Al₃Sc (#221), Cu3Au-type structure, (110) biaxial tension, in-plane strains equal, out-of-plane direction relaxed; DFT-r2SCAN (remark: not checked against measurements; approximate; only a few wavevectors were tested); σ_true at first loss of stability (by phonon softening) 14.6 GPa; critical biaxial engineering strain εc for the first instability 12.4 %
reaction Si(OH)₃-SiF₃ + F⁻ (Si-Si cleavage, aqueous, Si cluster model), extra explicit waters: 3, etchant: 1 M, mechanism: associative; ωB97M-V/SMD//B3LYP-D4 (remark: this method missed its lab check); product complex (PC) electronic energy relative to infinitely separated reactants -166.0 kJ mol⁻¹
polar Pca2₁ phase of HfO₂ with 3.12 cat.% Sr and 3.12 cat.% Mo, stress-free, one SQS (Hf₃₀SrMoO₆₄), homogeneous switching, polar layers become spacers and spacers become polar; HSE06 on r2SCAN+rVV10 geometries (remark: another path to the same state is lower); calculated bandgap (at the transition state) 3.6 eV
surface-hydroxylated (0001) α-Al₂O₃ (areal density of bridging OH = 15.3 nm⁻²), C atom (bonded to 3 H and N; one of 2 alike) of intact adsorbed AlH3(NEtMe2), surface coverage 0.73 nm⁻²; PBEsol ΔSCF on r2SCAN+rVV10 geometries (remark: its lab check passed, but had no case like this); C 1s binding energy (referenced to the vacuum level of the adsorbate-free surface, calibrated to one measured line) 290.73 eV
beta-Si₃N₄, phosphorus–titanium complex (P_{Si}–Ti_{Si}), charge 0, spin 1/2, about C1 symmetry, nucleus: Si with 4 N at 1.68 to 1.74 Å, 3.13 Å from the atom with the most spin; PBEsol on HSE06 geometries; site spin magnetisation (Voronoi-cell integration) 0.004 electrons
α-cristobalite SiO₂(101) slab with single (Q3) silanols at a coverage of 4.9 nm⁻², surface O atom (bonded to H and Si, and to Zn of the adsorbate; 0.1 Å above the adsorbate-free surface's top heavy atom) beside the adsorbed product of the step O-ZnCl* + H → O-Zn* + HCl (earlier: ZnCl2 binds at O-H and loses Cl as HCl), surface coverage 0.61 nm⁻²; r2SCAN ΔSCF on r2SCAN+rVV10 geometries (remark: its lab check passed, but had no case like this; the product may have lower forms); O 1s binding energy (referenced to the vacuum level of the adsorbate-free surface, calibrated to one measured line) 539.49 eV; XPS chemical shift of O 1s from the substrate component 1.52 eV; initial-state term of ΔEB(O 1s) relative to the substrate line 1.30 eV; O 1s core-level shift from the substrate line (final-state part only) 0.22 eV
MgCl₂ (101̄4) surface, ligand transfer Cl* + BBr3 → Br* + BClBr2, which hands Br to a top Mg atom (originally bonded to 5 Cl), cell area 1.56 nm²; r2SCAN+rVV10 (remark: this method missed its lab check on barriers; a lower path may exist; the saddle may be that of another motion); intrinsic activation energy (relative to the adsorbed reactant) 1.34 eV; apparent activation barrier relative to the separated reactants 0.67 eV; ETS − E_intermediate for the reverse step 1.26 eV; effective activation energy Ea,eff (largest uphill climb from any state to a later one, desorption included) 1.34 eV
bare Ge(100) in the p(2×2) buckled-dimer reconstruction, In atom (in C2H6In; bonded to 2 C, and to 2 Ge of the surface) of the adsorbed product of the step InMe3 → InMe2* + Me*, surface coverage 0.78 nm⁻²; r2SCAN on r2SCAN+rVV10 geometries (remark: the product may have lower forms); ground-state partial charge on In from Bader analysis 1.00 e; Bader charge on core-ionised In, counting the hole's positive charge 1.15 e; change in adsorbate Bader electron population from the ground state to the core-hole state (overestimates electron transfer) 0.60